{"compound": "C(CHCH₂)CCHCHCH ring adsorbed on Ru(10-15)", "method": "rev-vdW-DF2", "nearest-neighbour C_ads–Ru_surf distance [Å]": 2.02, "maximum C–C bond distance in the adsorbate [Å]": 1.47}